r2SCAN run on spinel zinc thioaluminate, one aluminum and one zinc atom with their lattice sites swapped, charge: 0 finished: defect formation energy E_form of a closely spaced antisite pair = 0.96 eV
r2SCAN run on Y2Rh3Sn5 [Cmc2_1], one tin and one yttrium atom with their lattice sites swapped, charge: 0 finished: defect formation energy E_form of a closely spaced antisite pair = 1.44 eV
r2SCAN run on CuHg2InS4 [Pmn2_1], one copper and one mercury atom with their lattice sites swapped, charge: 0 finished: defect formation energy E_form of a closely spaced antisite pair = 0.18 eV
r2SCAN+rVV10 run on YMo6Te8 [R-3], Te and Y on each other's sites, charge: 0 finished: defect formation energy E_form of a closely spaced antisite pair = 3.22 eV
r2SCAN run on TiW [Fd-3m], one titanium and one tungsten atom with their lattice sites swapped, charge: 0 finished: defect formation energy E_form of a closely spaced antisite pair = 0.06 eV
r2SCAN+U run on Ti2WO6 [C2/m], one titanium and one tungsten atom with their lattice sites swapped, charge: 0 finished: defect formation energy E_form of a closely spaced antisite pair = 0.47 eV
r2SCAN run on Cu3InO6 [Cmmm], one copper and one indium atom with their lattice sites swapped, charge: 0 finished: defect formation energy E_form of a closely spaced antisite pair = 0.82 eV
r2SCAN run on Ba3Al2F12 [Pnnm], one aluminum and one barium atom with their lattice sites swapped, charge: 0 (remark: ends as another defect, in which an exchanged atom lies far from the site that it was given) finished: defect formation energy E_form of a closely spaced antisite pair = 3.49 eV
r2SCAN run on Ag3SnP7 [P2_1/m], one silver and one tin atom with their lattice sites swapped, charge: 0 finished: defect formation energy E_form of a closely spaced antisite pair = 0.48 eV
r2SCAN run on Lu4Hf3O12 [P-1], one hafnium and one lutetium atom with their lattice sites swapped, charge: 0 finished: defect formation energy E_form of a closely spaced antisite pair = 0.23 eV
r2SCAN run on Hf2Ag [I4/mmm], one silver and one hafnium atom with their lattice sites swapped, charge: 0 finished: defect formation energy E_form of a closely spaced antisite pair = 2.61 eV
r2SCAN run on thiospinel CuIr2S4 [Fd-3m], Cu and Ir on each other's sites, charge: 0 finished: defect formation energy E_form of a closely spaced antisite pair = 1.93 eV
r2SCAN run on LaNiIn4 [Cmcm], In and Ni on each other's sites, charge: 0 finished: defect formation energy E_form of a closely spaced antisite pair = 1.57 eV
r2SCAN run on Nb3Au2 [I4/mmm], one gold and one niobium atom with their lattice sites swapped, charge: 0 finished: defect formation energy E_form of a closely spaced antisite pair = 1.36 eV
r2SCAN run on spinel CuCr2Se4, one chromium and one copper atom with their lattice sites swapped, charge: 0 finished: defect formation energy E_form of a closely spaced antisite pair = 1.81 eV
r2SCAN run on PrAg2Ge2 [I4/mmm], one silver and one germanium atom with their lattice sites swapped, charge: 0 finished: defect formation energy E_form of a closely spaced antisite pair = 1.30 eV
r2SCAN run on YFe2Si2 [I4/mmm], one iron and one silicon atom with their lattice sites swapped, charge: 0 finished: defect formation energy E_form of a closely spaced antisite pair = 2.37 eV
r2SCAN run on CoTi2S4 [C2/m], Co and Ti on each other's sites, charge: 0 finished: defect formation energy E_form of a closely spaced antisite pair = 0.91 eV
r2SCAN run on calcium pyrotantalate (Ca2Ta2O7) [Fd-3m], one calcium and one tantalum atom with their lattice sites swapped, charge: 0 finished: defect formation energy E_form of a closely spaced antisite pair = 1.29 eV
r2SCAN+rVV10 run on Ag2SnTeS2 [Imm2], Ag and Sn on each other's sites, charge: 0 (remark: ends as another defect, in which an exchanged atom lies far from the site that it was given) finished: defect formation energy E_form of a closely spaced antisite pair = 1.68 eV
r2SCAN run on alpha-gallium oxide [R-3c], one gallium and one oxygen atom with their lattice sites swapped, charge: 0 (remark: ends as another defect, in which an exchanged atom lies far from the site that it was given) finished: defect formation energy E_form of a closely spaced antisite pair = 13.06 eV
r2SCAN run on TbAgAs2 [Pnma], one silver and one arsenic atom with their lattice sites swapped, charge: 0 finished: defect formation energy E_form of a closely spaced antisite pair = 2.30 eV
r2SCAN run on Mg14CdZnO16 [P4/mmm], one cadmium and one magnesium atom with their lattice sites swapped, charge: 0 finished: defect formation energy E_form of a closely spaced antisite pair = -0.49 eV
r2SCAN run on BaNi2Si2 [Cmcm], one nickel and one silicon atom with their lattice sites swapped, charge: 0 finished: defect formation energy E_form of a closely spaced antisite pair = 2.38 eV
r2SCAN run on perovskite SrIrO3 [Pnma], one iridium and one strontium atom with their lattice sites swapped, charge: 0 finished: defect formation energy E_form of a closely spaced antisite pair = 3.48 eV
r2SCAN run on B27-titanium monoboride, one boron and one titanium atom with their lattice sites swapped, charge: 0 finished: defect formation energy E_form of a closely spaced antisite pair = 7.62 eV
r2SCAN run on BaSrZn4 [Immm], one barium and one strontium atom with their lattice sites swapped, charge: 0 finished: defect formation energy E_form of a closely spaced antisite pair = -0.01 eV
r2SCAN run on Sc2Zr2N3 [C2/m], one scandium and one zirconium atom with their lattice sites swapped, charge: 0 finished: defect formation energy E_form of a closely spaced antisite pair = -0.24 eV
r2SCAN run on double perovskite Ba2MgUO6, one magnesium and one uranium atom with their lattice sites swapped, charge: 0 finished: defect formation energy E_form of a closely spaced antisite pair = 3.37 eV
r2SCAN run on Sr3Ga2O6 [I4/mmm], one gallium and one strontium atom with their lattice sites swapped, charge: 0 finished: defect formation energy E_form of a closely spaced antisite pair = 3.60 eV
r2SCAN run on tin disulfide (SnS2) [Fd-3m], one sulfur and one tin atom with their lattice sites swapped, charge: 0 (remark: ends as another defect, in which an exchanged atom lies far from the site that it was given) finished: defect formation energy E_form of a closely spaced antisite pair = 4.13 eV
r2SCAN+rVV10 run on SeO2 [P42/mbc], O and Se on each other's sites, charge: 0 (remark: ends as another defect, in which an exchanged atom lies far from the site that it was given) finished: defect formation energy E_form of a closely spaced antisite pair = 4.15 eV